binary-encounter-Bethe (BEB) theory on Hartree-Fock orbitals with an ωB97M-V threshold predicts that gaseous Ru(C4H6)(CO)2 (name: (butadiene)dicarbonylruthenium) (remark: not checked against measurements; Hartree-Fock's electronic state may differ from DFT's) has an electron-impact ionization rate coefficient (Maxwellian electrons, kT = 2 eV) of 6.6e-16 m³/s, an electron-impact ionization rate coefficient (Maxwellian electrons, kT = 3 eV) of 4.4e-15 m³/s, an electron-impact ionization rate coefficient (Maxwellian electrons, kT = 5 eV) of 2.6e-14 m³/s and an electron-impact ionization rate coefficient (Maxwellian electrons, kT = 10 eV) of 1.3e-13 m³/s. binary-encounter-Bethe (BEB) theory on Hartree-Fock orbitals with an ωB97M-V threshold gives gaseous SnH2(NH2) (name: amidodihydridotin) (remark: not checked against measurements) an electron-impact ionization rate coefficient (Maxwellian electrons, kT = 2 eV) of 4.9e-16 m³/s, an electron-impact ionization rate coefficient (Maxwellian electrons, kT = 3 eV) of 2.9e-15 m³/s, an electron-impact ionization rate coefficient (Maxwellian electrons, kT = 5 eV) of 1.5e-14 m³/s and an electron-impact ionization rate coefficient (Maxwellian electrons, kT = 10 eV) of 6.4e-14 m³/s. binary-encounter-Bethe (BEB) theory on Hartree-Fock orbitals with an ωB97M-V threshold gives gaseous GaHF2 (name: difluorohydridogallium) (remark: not checked against measurements) an electron-impact ionization rate coefficient (Maxwellian electrons, kT = 2 eV) of 1.7e-17 m³/s, an electron-impact ionization rate coefficient (Maxwellian electrons, kT = 3 eV) of 2.5e-16 m³/s, an electron-impact ionization rate coefficient (Maxwellian electrons, kT = 5 eV) of 2.7e-15 m³/s and an electron-impact ionization rate coefficient (Maxwellian electrons, kT = 10 eV) of 2.1e-14 m³/s. binary-encounter-Bethe (BEB) theory on Hartree-Fock orbitals with an ωB97M-V threshold gives gaseous Ga(OAc) (name: (acetato)gallium) (remark: not checked against measurements) an electron-impact ionization rate coefficient (Maxwellian electrons, kT = 2 eV) of 2.4e-16 m³/s, an electron-impact ionization rate coefficient (Maxwellian electrons, kT = 3 eV) of 1.8e-15 m³/s, an electron-impact ionization rate coefficient (Maxwellian electrons, kT = 5 eV) of 1.1e-14 m³/s and an electron-impact ionization rate coefficient (Maxwellian electrons, kT = 10 eV) of 6e-14 m³/s. binary-encounter-Bethe (BEB) theory on Hartree-Fock orbitals with an ωB97M-V threshold predicts that gaseous TiCl3(NMe2) (name: trichloro(dimethylamido)titanium) (remark: not checked against measurements; Hartree-Fock's electronic state may differ from DFT's) has an electron-impact ionization rate coefficient (Maxwellian electrons, kT = 2 eV) of 3.1e-16 m³/s, an electron-impact ionization rate coefficient (Maxwellian electrons, kT = 3 eV) of 2.9e-15 m³/s, an electron-impact ionization rate coefficient (Maxwellian electrons, kT = 5 eV) of 2.2e-14 m³/s and an electron-impact ionization rate coefficient (Maxwellian electrons, kT = 10 eV) of 1.2e-13 m³/s. binary-encounter-Bethe (BEB) theory on Hartree-Fock orbitals with an ωB97M-V threshold predicts that gaseous RhF2(NH2) (name: amidodifluororhodium) (remark: not checked against measurements; Hartree-Fock's electronic state may differ from DFT's; a ground state's spin is unsure) has an electron-impact ionization rate coefficient (Maxwellian electrons, kT = 2 eV) of 8e-17 m³/s, an electron-impact ionization rate coefficient (Maxwellian electrons, kT = 3 eV) of 8.5e-16 m³/s, an electron-impact ionization rate coefficient (Maxwellian electrons, kT = 5 eV) of 7.1e-15 m³/s and an electron-impact ionization rate coefficient (Maxwellian electrons, kT = 10 eV) of 4.6e-14 m³/s. binary-encounter-Bethe (BEB) theory on Hartree-Fock orbitals with an ωB97M-V threshold predicts that gaseous WF(OH) (name: fluoro(hydroxo)tungsten) (remark: not checked against measurements; Hartree-Fock's electronic state may differ from DFT's; a ground state's spin is unsure) has an electron-impact ionization rate coefficient (Maxwellian electrons, kT = 2 eV) of 4.6e-16 m³/s, an electron-impact ionization rate coefficient (Maxwellian electrons, kT = 3 eV) of 2.7e-15 m³/s, an electron-impact ionization rate coefficient (Maxwellian electrons, kT = 5 eV) of 1.3e-14 m³/s and an electron-impact ionization rate coefficient (Maxwellian electrons, kT = 10 eV) of 5.7e-14 m³/s. binary-encounter-Bethe (BEB) theory on Hartree-Fock orbitals with an ωB97M-V threshold gives gaseous B(OH) (name: hydroxoboron) (remark: not checked against measurements) an electron-impact ionization rate coefficient (Maxwellian electrons, kT = 2 eV) of 1.3e-16 m³/s, an electron-impact ionization rate coefficient (Maxwellian electrons, kT = 3 eV) of 9.6e-16 m³/s, an electron-impact ionization rate coefficient (Maxwellian electrons, kT = 5 eV) of 5.5e-15 m³/s and an electron-impact ionization rate coefficient (Maxwellian electrons, kT = 10 eV) of 2.6e-14 m³/s. binary-encounter-Bethe (BEB) theory on Hartree-Fock orbitals with an ωB97M-V threshold gives gaseous SiH2Cl2 (name: dichlorosilane (DCS)) (remark: not checked against measurements) an electron-impact ionization rate coefficient (Maxwellian electrons, kT = 2 eV) of 1.2e-16 m³/s, an electron-impact ionization rate coefficient (Maxwellian electrons, kT = 3 eV) of 1.4e-15 m³/s, an electron-impact ionization rate coefficient (Maxwellian electrons, kT = 5 eV) of 1.1e-14 m³/s and an electron-impact ionization rate coefficient (Maxwellian electrons, kT = 10 eV) of 6.4e-14 m³/s. binary-encounter-Bethe (BEB) theory on Hartree-Fock orbitals with an ωB97M-V threshold gives gaseous Si(OMe)3(OPh) (name: trimethoxy(phenoxy)silane) (remark: not checked against measurements) an electron-impact ionization rate coefficient (Maxwellian electrons, kT = 2 eV) of 6.8e-16 m³/s, an electron-impact ionization rate coefficient (Maxwellian electrons, kT = 3 eV) of 4.9e-15 m³/s, an electron-impact ionization rate coefficient (Maxwellian electrons, kT = 5 eV) of 3.1e-14 m³/s and an electron-impact ionization rate coefficient (Maxwellian electrons, kT = 10 eV) of 1.7e-13 m³/s. binary-encounter-Bethe (BEB) theory on Hartree-Fock orbitals with an ωB97M-V threshold predicts that gaseous B2H6 (name: diborane) (remark: not checked against measurements) has an electron-impact ionization rate coefficient (Maxwellian electrons, kT = 2 eV) of 6.2e-17 m³/s, an electron-impact ionization rate coefficient (Maxwellian electrons, kT = 3 eV) of 7.4e-16 m³/s, an electron-impact ionization rate coefficient (Maxwellian electrons, kT = 5 eV) of 6.3e-15 m³/s and an electron-impact ionization rate coefficient (Maxwellian electrons, kT = 10 eV) of 3.8e-14 m³/s. binary-encounter-Bethe (BEB) theory on Hartree-Fock orbitals with an ωB97M-V threshold gives gaseous SiMe2(vinyl) (name: dimethyl(vinyl)silicon) (remark: not checked against measurements) an electron-impact ionization rate coefficient (Maxwellian electrons, kT = 2 eV) of 8.4e-16 m³/s, an electron-impact ionization rate coefficient (Maxwellian electrons, kT = 3 eV) of 4.5e-15 m³/s, an electron-impact ionization rate coefficient (Maxwellian electrons, kT = 5 eV) of 2.3e-14 m³/s and an electron-impact ionization rate coefficient (Maxwellian electrons, kT = 10 eV) of 1.1e-13 m³/s. binary-encounter-Bethe (BEB) theory on Hartree-Fock orbitals with an ωB97M-V threshold predicts that gaseous AsOF3 (name: trifluorooxoarsenic) (remark: not checked against measurements) has an electron-impact ionization rate coefficient (Maxwellian electrons, kT = 2 eV) of 2.8e-17 m³/s, an electron-impact ionization rate coefficient (Maxwellian electrons, kT = 3 eV) of 3.5e-16 m³/s, an electron-impact ionization rate coefficient (Maxwellian electrons, kT = 5 eV) of 3.5e-15 m³/s and an electron-impact ionization rate coefficient (Maxwellian electrons, kT = 10 eV) of 2.6e-14 m³/s. binary-encounter-Bethe (BEB) theory on Hartree-Fock orbitals with an ωB97M-V threshold gives gaseous Sn(OMe) (name: methoxotin) (remark: not checked against measurements) an electron-impact ionization rate coefficient (Maxwellian electrons, kT = 2 eV) of 1.1e-15 m³/s, an electron-impact ionization rate coefficient (Maxwellian electrons, kT = 3 eV) of 5e-15 m³/s, an electron-impact ionization rate coefficient (Maxwellian electrons, kT = 5 eV) of 2.1e-14 m³/s and an electron-impact ionization rate coefficient (Maxwellian electrons, kT = 10 eV) of 7.8e-14 m³/s. binary-encounter-Bethe (BEB) theory on Hartree-Fock orbitals with an ωB97M-V threshold predicts that gaseous SiPhF3 (name: trifluoro(phenyl)silane) (remark: not checked against measurements) has an electron-impact ionization rate coefficient (Maxwellian electrons, kT = 2 eV) of 3.1e-16 m³/s, an electron-impact ionization rate coefficient (Maxwellian electrons, kT = 3 eV) of 2.5e-15 m³/s, an electron-impact ionization rate coefficient (Maxwellian electrons, kT = 5 eV) of 1.6e-14 m³/s and an electron-impact ionization rate coefficient (Maxwellian electrons, kT = 10 eV) of 9.3e-14 m³/s. binary-encounter-Bethe (BEB) theory on Hartree-Fock orbitals with an ωB97M-V threshold gives gaseous Si(iBu)F3 (name: trifluoro(isobutyl)silane) (remark: not checked against measurements) an electron-impact ionization rate coefficient (Maxwellian electrons, kT = 2 eV) of 9.9e-17 m³/s, an electron-impact ionization rate coefficient (Maxwellian electrons, kT = 3 eV) of 1.2e-15 m³/s, an electron-impact ionization rate coefficient (Maxwellian electrons, kT = 5 eV) of 1.1e-14 m³/s and an electron-impact ionization rate coefficient (Maxwellian electrons, kT = 10 eV) of 7.5e-14 m³/s. binary-encounter-Bethe (BEB) theory on Hartree-Fock orbitals with an ωB97M-V threshold predicts that gaseous LaH2(OH) (name: dihydrido(hydroxo)lanthanum) (remark: not checked against measurements; Hartree-Fock's electronic state may differ from DFT's) has an electron-impact ionization rate coefficient (Maxwellian electrons, kT = 2 eV) of 6.8e-16 m³/s, an electron-impact ionization rate coefficient (Maxwellian electrons, kT = 3 eV) of 4.1e-15 m³/s, an electron-impact ionization rate coefficient (Maxwellian electrons, kT = 5 eV) of 2e-14 m³/s and an electron-impact ionization rate coefficient (Maxwellian electrons, kT = 10 eV) of 7.9e-14 m³/s. binary-encounter-Bethe (BEB) theory on Hartree-Fock orbitals with an ωB97M-V threshold predicts that gaseous GaMeEt (name: ethyl(methyl)gallium) (remark: not checked against measurements) has an electron-impact ionization rate coefficient (Maxwellian electrons, kT = 2 eV) of 7.7e-16 m³/s, an electron-impact ionization rate coefficient (Maxwellian electrons, kT = 3 eV) of 4.1e-15 m³/s, an electron-impact ionization rate coefficient (Maxwellian electrons, kT = 5 eV) of 2e-14 m³/s and an electron-impact ionization rate coefficient (Maxwellian electrons, kT = 10 eV) of 9.1e-14 m³/s. binary-encounter-Bethe (BEB) theory on Hartree-Fock orbitals with an ωB97M-V threshold gives gaseous IrOBr (name: bromooxoiridium) (remark: not checked against measurements; Hartree-Fock's electronic state may differ from DFT's) an electron-impact ionization rate coefficient (Maxwellian electrons, kT = 2 eV) of 2.1e-16 m³/s, an electron-impact ionization rate coefficient (Maxwellian electrons, kT = 3 eV) of 1.8e-15 m³/s, an electron-impact ionization rate coefficient (Maxwellian electrons, kT = 5 eV) of 1.3e-14 m³/s and an electron-impact ionization rate coefficient (Maxwellian electrons, kT = 10 eV) of 6.7e-14 m³/s. binary-encounter-Bethe (BEB) theory on Hartree-Fock orbitals with an ωB97M-V threshold predicts that gaseous WH3 (name: tungsten trihydride) (remark: not checked against measurements; Hartree-Fock's electronic state may differ from DFT's) has an electron-impact ionization rate coefficient (Maxwellian electrons, kT = 2 eV) of 3e-16 m³/s, an electron-impact ionization rate coefficient (Maxwellian electrons, kT = 3 eV) of 2.2e-15 m³/s, an electron-impact ionization rate coefficient (Maxwellian electrons, kT = 5 eV) of 1.3e-14 m³/s and an electron-impact ionization rate coefficient (Maxwellian electrons, kT = 10 eV) of 6e-14 m³/s. binary-encounter-Bethe (BEB) theory on Hartree-Fock orbitals with an ωB97M-V threshold gives gaseous PHCl (name: chlorohydridophosphorus) (remark: not checked against measurements) an electron-impact ionization rate coefficient (Maxwellian electrons, kT = 2 eV) of 2.4e-16 m³/s, an electron-impact ionization rate coefficient (Maxwellian electrons, kT = 3 eV) of 1.8e-15 m³/s, an electron-impact ionization rate coefficient (Maxwellian electrons, kT = 5 eV) of 1.1e-14 m³/s and an electron-impact ionization rate coefficient (Maxwellian electrons, kT = 10 eV) of 5.5e-14 m³/s. binary-encounter-Bethe (BEB) theory on Hartree-Fock orbitals with an ωB97M-V threshold predicts that gaseous Ti(C5Me5)(OMe)2 (name: dimethoxo(pentamethylcyclopentadienyl)titanium) (remark: not checked against measurements; Hartree-Fock's electronic state may differ from DFT's) has an electron-impact ionization rate coefficient (Maxwellian electrons, kT = 2 eV) of 2.1e-15 m³/s, an electron-impact ionization rate coefficient (Maxwellian electrons, kT = 3 eV) of 1.1e-14 m³/s, an electron-impact ionization rate coefficient (Maxwellian electrons, kT = 5 eV) of 5.3e-14 m³/s and an electron-impact ionization rate coefficient (Maxwellian electrons, kT = 10 eV) of 2.5e-13 m³/s. binary-encounter-Bethe (BEB) theory on Hartree-Fock orbitals with an ωB97M-V threshold predicts that gaseous S2 (name: disulfur) (remark: not checked against measurements) has an electron-impact ionization rate coefficient (Maxwellian electrons, kT = 2 eV) of 2.9e-16 m³/s, an electron-impact ionization rate coefficient (Maxwellian electrons, kT = 3 eV) of 2.1e-15 m³/s, an electron-impact ionization rate coefficient (Maxwellian electrons, kT = 5 eV) of 1.2e-14 m³/s and an electron-impact ionization rate coefficient (Maxwellian electrons, kT = 10 eV) of 5.8e-14 m³/s. binary-encounter-Bethe (BEB) theory on Hartree-Fock orbitals with an ωB97M-V threshold predicts that gaseous AsPhCl2 (name: dichloro(phenyl)arsine) (remark: not checked against measurements) has an electron-impact ionization rate coefficient (Maxwellian electrons, kT = 2 eV) of 5.6e-16 m³/s, an electron-impact ionization rate coefficient (Maxwellian electrons, kT = 3 eV) of 4.5e-15 m³/s, an electron-impact ionization rate coefficient (Maxwellian electrons, kT = 5 eV) of 2.9e-14 m³/s and an electron-impact ionization rate coefficient (Maxwellian electrons, kT = 10 eV) of 1.5e-13 m³/s. binary-encounter-Bethe (BEB) theory on Hartree-Fock orbitals with an ωB97M-V threshold predicts that gaseous SH(OiPr) (name: hydrido(isopropoxo)sulfur) (remark: not checked against measurements) has an electron-impact ionization rate coefficient (Maxwellian electrons, kT = 2 eV) of 2.8e-16 m³/s, an electron-impact ionization rate coefficient (Maxwellian electrons, kT = 3 eV) of 2.3e-15 m³/s, an electron-impact ionization rate coefficient (Maxwellian electrons, kT = 5 eV) of 1.5e-14 m³/s and an electron-impact ionization rate coefficient (Maxwellian electrons, kT = 10 eV) of 8.3e-14 m³/s. binary-encounter-Bethe (BEB) theory on Hartree-Fock orbitals with an ωB97M-V threshold predicts that gaseous Rh(cod) (name: (1,5-cyclooctadiene)rhodium) (remark: not checked against measurements; Hartree-Fock's electronic state may differ from DFT's) has an electron-impact ionization rate coefficient (Maxwellian electrons, kT = 2 eV) of 1.6e-15 m³/s, an electron-impact ionization rate coefficient (Maxwellian electrons, kT = 3 eV) of 8.6e-15 m³/s, an electron-impact ionization rate coefficient (Maxwellian electrons, kT = 5 eV) of 4.3e-14 m³/s and an electron-impact ionization rate coefficient (Maxwellian electrons, kT = 10 eV) of 2e-13 m³/s. binary-encounter-Bethe (BEB) theory on Hartree-Fock orbitals with an ωB97M-V threshold gives gaseous P(SiH3)3 (name: tris(silyl)phosphine) (remark: not checked against measurements) an electron-impact ionization rate coefficient (Maxwellian electrons, kT = 2 eV) of 4.9e-16 m³/s, an electron-impact ionization rate coefficient (Maxwellian electrons, kT = 3 eV) of 4e-15 m³/s, an electron-impact ionization rate coefficient (Maxwellian electrons, kT = 5 eV) of 2.6e-14 m³/s and an electron-impact ionization rate coefficient (Maxwellian electrons, kT = 10 eV) of 1.3e-13 m³/s. binary-encounter-Bethe (BEB) theory on Hartree-Fock orbitals with an ωB97M-V threshold predicts that gaseous NbBr3 (name: niobium tribromide) (remark: not checked against measurements; Hartree-Fock's electronic state may differ from DFT's) has an electron-impact ionization rate coefficient (Maxwellian electrons, kT = 2 eV) of 4.9e-16 m³/s, an electron-impact ionization rate coefficient (Maxwellian electrons, kT = 3 eV) of 4e-15 m³/s, an electron-impact ionization rate coefficient (Maxwellian electrons, kT = 5 eV) of 2.5e-14 m³/s and an electron-impact ionization rate coefficient (Maxwellian electrons, kT = 10 eV) of 1.2e-13 m³/s. binary-encounter-Bethe (BEB) theory on Hartree-Fock orbitals with an ωB97M-V threshold gives gaseous GeO(OH) (name: hydroxooxogermanium) (remark: not checked against measurements; its ionization threshold is unsure) an electron-impact ionization rate coefficient (Maxwellian electrons, kT = 2 eV) of 1.1e-16 m³/s, an electron-impact ionization rate coefficient (Maxwellian electrons, kT = 3 eV) of 9.3e-16 m³/s, an electron-impact ionization rate coefficient (Maxwellian electrons, kT = 5 eV) of 6.5e-15 m³/s and an electron-impact ionization rate coefficient (Maxwellian electrons, kT = 10 eV) of 3.6e-14 m³/s. binary-encounter-Bethe (BEB) theory on Hartree-Fock orbitals with an ωB97M-V threshold gives gaseous SiHCl2I (name: dichloroiodosilane) (remark: not checked against measurements) an electron-impact ionization rate coefficient (Maxwellian electrons, kT = 2 eV) of 4.3e-16 m³/s, an electron-impact ionization rate coefficient (Maxwellian electrons, kT = 3 eV) of 3.5e-15 m³/s, an electron-impact ionization rate coefficient (Maxwellian electrons, kT = 5 eV) of 2.2e-14 m³/s and an electron-impact ionization rate coefficient (Maxwellian electrons, kT = 10 eV) of 1.1e-13 m³/s. binary-encounter-Bethe (BEB) theory on Hartree-Fock orbitals with an ωB97M-V threshold predicts that gaseous HfCp2Br (name: bromobis(cyclopentadienyl)hafnium) (remark: not checked against measurements; Hartree-Fock's electronic state may differ from DFT's) has an electron-impact ionization rate coefficient (Maxwellian electrons, kT = 2 eV) of 2.1e-15 m³/s, an electron-impact ionization rate coefficient (Maxwellian electrons, kT = 3 eV) of 1.1e-14 m³/s, an electron-impact ionization rate coefficient (Maxwellian electrons, kT = 5 eV) of 5.5e-14 m³/s and an electron-impact ionization rate coefficient (Maxwellian electrons, kT = 10 eV) of 2.4e-13 m³/s. binary-encounter-Bethe (BEB) theory on Hartree-Fock orbitals with an ωB97M-V threshold predicts that gaseous SiMe2(OMe)2 (name: dimethoxydimethylsilane) (remark: not checked against measurements) has an electron-impact ionization rate coefficient (Maxwellian electrons, kT = 2 eV) of 2.1e-16 m³/s, an electron-impact ionization rate coefficient (Maxwellian electrons, kT = 3 eV) of 2.1e-15 m³/s, an electron-impact ionization rate coefficient (Maxwellian electrons, kT = 5 eV) of 1.6e-14 m³/s and an electron-impact ionization rate coefficient (Maxwellian electrons, kT = 10 eV) of 1e-13 m³/s.